Simulation summary

Within r2SCAN+D3(BJ), the neutral point defect Cu_i in KCuS (P63/mmc, No. 194) (24-atom simulation cell) is found to have a net spin moment of the cell of 1 μB and a largest spin moment on one atom of 0.154 μB.
The neutral point defect Ca_i in CaRuO4 (I41/amd, No. 141) (48-atom simulation cell) was studied in PBEsol, where its net spin moment of the cell equals 0.006 μB and its largest spin moment on one atom equals 0.787 μB.
Within PBEsol, the point defect W_Ta in Mg4AlTaO8 (F-43m, No. 216) (1 in every 4 substituted) is found to have a net spin moment of the cell of 1 μB and a largest spin moment on one atom of 0.448 μB.
Within r2SCAN, Ru substituting for Ga in zinc-blende GaAs (F-43m) (1 in 16) is found to have a net spin moment of the cell of 1 μB and a largest spin moment on one atom of 0.554 μB.
The point defect Ir_Ti in titanium trisulfide (TiS3) (P21/m, No. 11) (1 in every 8 substituted) was studied in optB88-vdW, where its net spin moment of the cell equals 0.982 μB and its largest spin moment on one atom equals 0.224 μB.
Within r2SCAN+D3(BJ), Br substituting for Se (site 3 of 4) in W3MoS2Se4Te2 (P3m1) (1 in 12) (remark: doubtful) is found to have a net spin moment of the cell of 0.199 μB and a largest spin moment on one atom of 0.032 μB.
The point defect Zn_Al in ScIn2AlN4 (P2/m, No. 10) (1 in every 4 substituted) was studied in r2SCAN (remark: doubtful), where its net spin moment of the cell equals 0.951 μB.
Within HSE06, the neutral point defect V_Rh in Ba3Rh2BiO9 (P-3m1, No. 164) (30-atom simulation cell) (remark: doubtful: the moment doesn't fit the electron count, so bands are partly filled on this k-mesh) is found to have a net spin moment of the cell of 6.5 μB and a largest spin moment on one atom of 1.300 μB.
Within r2SCAN, N substituting for C (site 6 of 8) in TiSi7C8 (Cm) (1 in 16) (remark: doubtful: the moment doesn't fit the electron count, so bands are partly filled on this k-mesh) is found to have a net spin moment of the cell of 0.817 μB and a largest spin moment on one atom of 0.255 μB.
The point defect Ti_W in monoclinic magnesium tungstate (1 in every 8 substituted) was studied in r2SCAN, where its net spin moment of the cell equals 2 μB and its largest spin moment on one atom equals 0.788 μB.
Within r2SCAN, Ir substituting for Mg (site 1 of 2) in Mg2SiO4 (P-3m1) (1 in 12) is found to have a net spin moment of the cell of 0.999 μB and a largest spin moment on one atom of 0.847 μB.
Within LDA, the point defect Si_N in rhombohedral boron nitride (1 in every 32 substituted) is found to have a net spin moment of the cell of 1 μB and a largest spin moment on one atom of 0.651 μB.
The point defect Nb_Se in Li4SeO5 (C2/c, No. 15) (1 in every 4 substituted) was studied in PBEsol (remark: doubtful: the moment doesn't fit the electron count, so bands are partly filled on this k-mesh), where its net spin moment of the cell equals 0.885 μB and its largest spin moment on one atom equals 0.084 μB.
C substituting for N (next to 4 Al) in Ga4Al3N3P4 (Cm) (1 in 9) was studied in PBEsol+D3(BJ) (remark: doubtful), where its net spin moment of the cell equals 0.363 μB and its largest spin moment on one atom equals 0.020 μB.
Cu substituting for Cd in Cd2OSe (I-42d) (1 in 16) was studied in LDA+U, where its net spin moment of the cell equals 0.983 μB and its largest spin moment on one atom equals 0.393 μB.
F substituting for O (site 1 of 4) in LaLuNb2O8 (P2) (1 in 16) was studied in DSH, where its net spin moment of the cell equals 1 μB and its largest spin moment on one atom equals 0.501 μB.
Within r2SCAN, the point defect Ga_Mo in scheelite-type strontium molybdate (I41/a, No. 88) (1 in every 4 substituted) is found to have a net spin moment of the cell of 3 μB and a largest spin moment on one atom of 0.624 μB.
The point defect C_N (site 4 of 6) in AlB2N3 (Pm, No. 6) (1 in every 36 substituted) was studied in LDA, where its net spin moment of the cell equals 1 μB and its largest spin moment on one atom equals 0.493 μB.
Within WC, the point defect Ni_Au (site 2 of 2) in MoPd12Au3 (P4/mmm, No. 123) (1 in every 6 substituted) (remark: doubtful) is found to have a net spin moment of the cell of 1.311 μB.
Within PBEsol+SOC, the neutral point defect Ta_Al in barium aluminum tantalate (Ba2AlTaO6) (Fm-3m, No. 225) (40-atom simulation cell) (remark: doubtful: the moment doesn't fit the electron count, so bands are partly filled on this k-mesh) is found to have a net spin moment of the cell of 0.891 μB, a largest spin moment on one atom of 0.279 μB and a largest orbital moment on one atom, in size of 0.049 μB.
The neutral point defect Ti_La in sodium lanthanum titanate (NaLaTi2O6) (R3, No. 146) (40-atom simulation cell) was studied in rSCAN, where its net spin moment of the cell equals 1 μB and its largest spin moment on one atom equals 0.614 μB.
Within PBEsol, the neutral point defect V_In in indium titanate (In2TiO5) (Cmcm, No. 63) (48-atom simulation cell) is found to have a net spin moment of the cell of 3 μB and a largest spin moment on one atom of 0.468 μB.
The neutral point defect V_Ni (next to 8 Al, 2 Co, 3 Ni and 1 Ru) in RuCo2Ni3Al6 (Pmm2, No. 25) (24-atom simulation cell) was studied in HSE06 (remark: doubtful), where its net spin moment of the cell equals 3.217 μB and its largest spin moment on one atom equals 1.202 μB.
Within N12, Zn substituting for B in a sheet of UB2O6 (1 in 6) is found to have a net spin moment of the cell of 1 μB and a largest spin moment on one atom of 0.263 μB.